First-principles data

| compound | symmetry | case | functional | remark | result |
|---|---|---|---|---|---|
| HgHfF6 | R-3, #148 | - | PBEsol | - | C33 20.58 GPa; C44 10.73 GPa; ν (Hill average) 0.031; longitudinal wave speed cL in a polycrystal 1.633 km s⁻¹; isotropic aggregate VS 1.136 km s⁻¹; Debye temperature from elastic constants 138.9 K |
| Ba2CaSnSe4 | P2/m, #10 | - | r2SCAN | - | volume 31.7 Å³/atom |
| Nb2VRh | P4/mmm, #123 | +4.5% biaxial strain in the (001) plane, other dimensions held | r2SCAN | without LO-TO splitting | maximum zone-center phonon frequency (no LO-TO splitting) 246 1/cm |
| full-Heusler VRu2Si | - | at 10 GPa | r²SCAN+SOC | not the ground state | density of states within about 0.2 eV of the Fermi energy 0.526 states/eV per atom; highest spin moment of any atom 1.020 μB; maximum absolute m_orb over all atomic sites 0.007 μB |